1. ordered Cd0.5Zn0.5S [P3m1], +2% biaxial strain in the (0001) plane: PBE+U directionally averaged hole effective mass (harmonic mean) 0.449 m0
2. Sn4GeS5Se5 [P3m1]: PET-OMat-S+D3(BJ) (machine-learned potential) formation energy from the elements -0.38 eV per atom
3. RuRhCo2 [C2/m], -1% biaxial strain in the (100) plane: DFT-PBE longest Rh–neighbour distance in the first coordination sphere 2.604 angstrom, strain perpendicular to the (100) plane 0.485 %
4. ordered Zr0.4Ti0.6N [R-3m], +2% uniaxial strain along [1-100], other dimensions held: DFT-PBE DOS within ~0.2 eV of EF 0.427 states/eV per atom, strain energy Es 5.491 meV per atom, uniaxial stress (+ tensile, − compressive) 8.409 GPa
5. PbSiS3 [R3c]: SCAN calculated Eg 1.62 eV
6. ZrSn2SiO8 [Cmm2]: DFT (LDA) calculated direct gap Eg,dir 1.762 eV
7. Co [Fm-3m], spins alternating (001) planes: DFT-PBEsol density 9.947 g cm⁻³, ⟨dNN⟩ 2.405 angstrom [expt.: Co (fcc, Fm-3m): density = 8.8 g/cm³ (298 K)]
8. CuSnTeSe [R3m]: PET-OMat-S (machine-learned potential) formation energy from the elements -0.16 eV per atom
9. SnSi5 [P-3m1]: SCAN DOS within ~0.4 eV of EF 0.070 states/eV per atom
10. TaN [P6_3/mmc]: DFT-PBE (remark: doubtful) average electron speed at the Fermi level 4.805 10⁵ m/s
11. RbCuGaN2 [P-4m2]: PET-OMat-S (machine-learned potential) elastic modulus C11 86.50 GPa, elastic modulus C12 36.50 GPa, elastic modulus C13 30.68 GPa, elastic modulus C33 80.56 GPa, elastic modulus C44 -5.55 GPa
12. HgAsSe2 [R-3m]: PET-OMat-S (machine-learned potential) (remark: without LO-TO splitting) top zone-centre optical mode 180 1/cm
13. ZrMoN2 [R-3m], at 20 GPa: PET-OMat-S (machine-learned potential) volume 10.4 Å³ per atom
14. Ge2SbAlSe5 [P3m1], +1.6% biaxial strain in the (0001) plane, other dimensions held: rev-vdW-DF2 ⟨dNN⟩ 2.736 angstrom, shortest center-to-vertex distance in the Ge coordination polyhedron 2.772 angstrom, longest Ge–neighbour distance in the first coordination sphere 2.877 angstrom
15. ordered ZnS0.5Se0.5 [P3m1], -0.75% biaxial strain in the (0001) plane: Stillinger-Weber (force field) volume 21.2 Å³ per atom
16. TaNbCo3Cu3 [P-6m2], +2.4% biaxial strain in the (11-20) plane: DFT-PBEsol DOS within ~0.2 eV of EF 0.800 states/eV per atom, strain energy Es 15.28 meV per atom, average in-plane stress (σxx + σyy)/2 (tensile > 0) 8.255 GPa
17. Zn2HfSnO6 [R3], +1.6% biaxial strain in the (11-20) plane, other dimensions held: DFT-PBE strain energy Es 6.875 meV per atom, average in-plane stress (σxx + σyy)/2 (tensile > 0) 5.542 GPa
18. MoC [F-43m]: DFT-PBEsol DOS within ~0.2 eV of EF 0.600 states/eV per atom, average electron speed at the Fermi level 3.922 10⁵ m/s
19. MoCrB8 [C2/m], +1.6% uniaxial strain along [010]: DFT-PBEsol longest B–neighbour distance in the first coordination sphere 2.275 angstrom, average lateral strain -0.242 %
20. TaVO5 [Pm], at 4.5 GPa: DFT-PBEsol longest O–neighbour distance in the first coordination sphere 2.080 angstrom, volume strain εV -4.589 %
21. ZrGeSi4N8 [R3m], +1% biaxial strain in the (11-20) plane: GFN1-xTB (tight binding) volume 9.8 Å³ per atom
22. InGa2AlO6 [R3], -1.5% uniaxial strain along [1-100]: MACE-MPA-0 (machine-learned potential) volume 10.3 Å³ per atom
23. MgCd3O4 [Pm]: DFT-PBE (remark: doubtful: it includes the strain energy of another functional's geometry) formation energy from the elements -1.30 eV per atom
24. Ba2ZrTiO6 [P4/mmm], +4.5% uniaxial strain along [001]: DFT (LDA) strain energy Es 12.87 meV per atom, uniaxial stress (+ tensile, − compressive) 5.359 GPa
25. ordered Ge0.3Si0.7 [R3m], -1.5% biaxial strain in the (0001) plane: GFN1-xTB (tight binding) (remark: doubtful: the gap is so narrow that the bands may be crossed or inverted) calculated Eg 0.13 eV [expt.: Ge0.3Si0.7 (alloy, amorphous): optical gap = 1.5 eV (film, hydrogenated (a-SiGe:H), Tauc plot)]
26. Pb2AlTaO6 [P4/mmm]: MACE-MPA-0 (machine-learned potential) (remark: without LO-TO splitting) top zone-centre optical mode 676 1/cm
27. BaSrHf2O6 [Pmm2], +2% biaxial strain in the (100) plane: DFT-PBE a-axis lattice constant 4.141 angstrom, unit-cell edge length b 8.526 angstrom, unit-cell parameter c 4.263 angstrom, density 7.479 g cm⁻³, ⟨dNN⟩ 2.244 angstrom, strain perpendicular to the (100) plane -0.917 %
28. cubic perovskite CsSnBr3: DFT-PBEsol calculated Eg 0.26 eV
29. PdFe [R-3m]: EAM (force field) (remark: without LO-TO splitting) top zone-centre optical mode 245 1/cm
30. CuSn [P6_3/mmc], on the lattice of AuSn: DFT-PBEsol incompressibility 25 GPa
31. Nb2SSe2Te [P3m1], P3m1 order with 19% unlike pairs: DFT (LDA) (remark: doubtful: it includes the strain energy of another functional's geometry) total energy with respect to the P3m1 configuration with 8% unlike-atom pairs 0.662 meV per atom
32. BiSbSe3 [Pnma], -2% uniaxial strain along [010]: HSE06@PBE calculated Eg 1.13 eV